{"formula": "anatase polymorph of TiO₂", "case": "(112)-oriented film under -3% biaxial strain, space group C2/c, axes of the ideal anatase cell with a ≤ b", "xc": "PBEsol on r2SCAN+rVV10 geometries", "remark": "not checked against measurements", "average titanium Born charge along a [e]": 6.57, "⟨Z*_bb⟩ of Ti [e]": 6.57, "mean cc component of the Born effective charge tensor of Ti [e]": 5.70, "average oxygen Born charge along a [e]": -3.28, "⟨Z*_bb⟩ of O [e]": -3.28, "mean cc component of the Born effective charge tensor of O [e]": -2.85}
{"formula": "amorphous Al2O3 with 7.2 OH per nm²", "case": "reaction C3H9OSi* + H* → C3H10OSi at a full inhibitor layer of chlorotrimethylsilane (bound by SiMe3Cl + H* → SiC3H9* + HCl; 2.7 per nm²), 1.11 nm² cell", "xc": "transition-state theory on ωB97M-V//r2SCAN+rVV10", "remark": "r2SCAN+rVV10 missed its lab check on layers' densities and losses; one patch of a glass that a learned potential made; the slab has a lower form", "base-10 logarithm of the per-site net rate in s⁻¹ at 150 °C, assuming no competing reactions": 2.7, "base-10 logarithm of the per-site net rate in s⁻¹ at 250 °C, assuming no competing reactions": 5.8, "base-10 logarithm of the per-site net rate in s⁻¹ at 350 °C, assuming no competing reactions": 7.9, "base-10 logarithm of the per-site net rate in s⁻¹ at 450 °C, assuming no competing reactions": 9.1}
{"formula": "α-cristobalite SiO₂(101) slab bearing 4.9 single silanols (≡Si-OH) per square nanometer of surface", "case": "band of the O-H stretch of OH bonded to Si (the lower in wavenumber of 2 such; one mode per cell) at the reacting site before the step O-SiH2I* + H2O → O-SiH2(OH)* + HI (earlier: SiH2I2 binds at O-H and loses I as HI), lateral cell size 1.6 nm²", "xc": "r2SCAN+rVV10", "remark": "not checked against measurements", "absolute IR intensity A per cell (E-field perpendicular to the surface) [km/mol]": 130}
{"formula": "the reaction Al(CH3CH(CH2)CH3)Cl* → Al(CH3CH(CH2)CH3)* + Cl* on Al-terminated Al3Ti(110)", "xc": "harmonic transition-state theory on rev-vdW-DF2", "remark": "this method missed its lab check on barriers", "log10 of the forward rate constant in s⁻¹ at 200 °C": 10.3, "log10 of the forward rate constant in s⁻¹ at 300 °C": 10.7, "log10 of the forward rate constant in s⁻¹ at 400 °C": 11.0, "log10 of the backward rate constant in site⁻¹ s⁻¹ at 300 °C and unit coverages": 12.8}
{"formula": "monoclinic HfO₂", "sg": "P2₁/c", "case": "interstitial hydrogen neighboring interstitial fluorine, charge +1, C1 symmetry, local vibrational mode: the highest of 3, mainly a stretch of O-H", "xc": "PBEsol at r2SCAN's lattice", "harmonic vibrational frequency [1/cm]": 3318}
{"formula": "β-Si₃N₄(0001) surface with 6.0 NH₂/nm² and 6.0 NH/nm²", "case": "reaction N-AlMe2* + NH3 → N-AlMe(NH2)* + CH4 (co-reactant's ligand exchange; following N-H* + AlMe3 → N-AlMe2* + CH4; the grafted Al is bonded to one N and two NH2 of the surface), 1.50 nm² slab cell", "xc": "transition-state theory on RPBE//r2SCAN+rVV10", "remark": "r2SCAN+rVV10 missed its lab check on barriers", "log10 of the number of barrier crossings per second per free site from the gas at 1 Torr, 100 °C": -21.2, "log10 of the number of barrier crossings per second per free site from the gas at 1 Torr, 200 °C": -16.3, "log10 of the number of barrier crossings per second per free site from the gas at 1 Torr, 300 °C": -13.0, "log10 of the number of barrier crossings per second per free site from the gas at 1 Torr, 400 °C": -10.7}
{"formula": "dimerized (100) surface of Si₀.₅Ge₀.₅ with (2×1) periodicity and one hydrogen atom adsorbed on each dimer atom", "case": "O atom (bonded to 2 Si of the surface) of reacted MoO2Cl2 (split into Cl2HMoO (with H from the slab, on Ge) and O (on Si)), areal coverage of 0.82 per square nanometer", "xc": "HSE06 ΔSCF on r2SCAN+rVV10 geometries", "remark": "not checked against measurements; one random arrangement of the alloy; other products may be lower", "O 1s core-level shift with respect to Mo-bound O in gaseous MoO₂Cl₂ [eV]": -2.79}
{"formula": "gas-phase reaction Ti(NMe2)4 + HF → TiF(NMe2)3 + HNMe2", "xc": "ωB97M(2)//PBE0-D3(BJ)", "remark": "not checked against measurements; the reactants first form a complex; the barrier from the reactants' complex may be much higher", "H_TS − ΣH(separated reactants) at 298 K, one step [kJ mol⁻¹]": -40.3}
{"formula": "InP(100)-(2×2), ending in P dimers with one H each", "case": "etch step *In + *PH2 + HF(g) → *In-F + PH3(g) (HF turning PH2 into PH3; once the site has reacted with 1 HF), 1.39 nm² cell", "xc": "r2SCAN+rVV10", "r(In-F) at the TS, bond formed [Å]": 2.02, "r(P-H) at the TS, bond formed [Å]": 1.41, "interatomic F-H distance in the activated complex (bond cleaved by the reaction) [Å]": 2.50, "interatomic P-In distance in the activated complex (bond cleaved by the reaction) [Å]": 4.20, "P···P separation in the transition state, a bond that is broken [Å]": 2.13, "lower bound for the TS imaginary mode (magnitude) [1/cm]": 30}
{"formula": "aqueous cleavage of the Si-O bond of Si(CH3)-O at a corner of the cage Si4O6, whose other corners bear H (a cluster model of a low-k organosilicate) by OH⁻", "case": "3 extra explicit H2O, [etchant] = 1 M, associative pathway", "xc": "ωB97M-V/SMD//B3LYP-D4", "remark": "this method missed its lab check", "reactant-complex free energy at 25 °C, referenced to the free reactants [kJ mol⁻¹]": 39.6, "Gibbs free energy change at 25 °C from the separated reactants to transition state 1 (Si-O bond-forming step) [kJ mol⁻¹]": 51.5, "Gibbs free energy change for forming the intermediate adduct from the separated reactants at 25 °C [kJ mol⁻¹]": 2.7, "Gibbs energy of the Si–O cleavage transition state (TS2) at 25 °C measured from the reactants at infinite separation [kJ mol⁻¹]": 5.0, "Gibbs free energy change from the separated reactants to the product complex at 25 °C [kJ mol⁻¹]": -78.6}
{"formula": "diamond-cubic Ge", "case": "substitutional arsenic atom neighboring a substitutional arsenic atom, at the measured lattice, charge 0, atom: As with 3 Ge at 2.42 Å, part of the defect", "xc": "r2SCAN ΔSCF", "remark": "such values missed their lab check; one k-point can split like atoms by about 0.3 eV", "As 3d core-level binding energy shift relative to substitutional As on the Ge site in charge state +1 [eV]": -1.24, "initial-state contribution to the As 3d core-level shift relative to substitutional As on the Ge site in charge state +1 [eV]": -1.16, "final-state component of the As 3d CLS (vs. As_Ge with q = +1) [eV]": -0.08}
{"formula": "gas-phase dissociative ionization e⁻ + Ti(C5Me5)(OMe)2 → Ti(OMe)2⁺ + C5Me5 + 2 e⁻", "xc": "ωB97M-V//ωB97X-D3(BJ)", "remark": "not checked against measurements", "thermodynamic threshold energy at 0 K [eV]": 10.24}